Calculated properties

When Cd3BeSe3Te (space group P3m1) is calculated with PET-OMAD-S (machine-learned potential), the atomic volume is 26.6 Å^3/atom.